{"formula": "SrCa4O5", "sg": "C2/m", "case": "(010) surface, ending in SrCa4O5 over SrCa4O5, from the bulk band edges", "xc": "hybrid DFT (HSE06)", "electron affinity [eV]": -0.32}